DFT results

According to harmonic transition-state theory on RPBE//rev-vdW-DF2, the reaction Ir(MeCp)(chd)* → Ir(cyclo[CH2CHCHCHCHCH])(MeCp)* + H* on Ir(211) precovered with 7.7 CO per nm² (1.82 nm² cell, chd: 1,3-cyclohexadiene) (remark: any barrier to entering the layer is left out; may be too fast, as any rise to the separated fragments isn't counted) has a log10 of the reaction probability per collision from the gas (300 °C, if the layer doesn't block it) of -39.7.